DFT results

When LaPt5Si2 (space group Immm) is calculated with r2SCAN meta-GGA, the real part of the relative permittivity at 633 nm is 0.24 and the imaginary part of the relative permittivity at 633 nm is 20.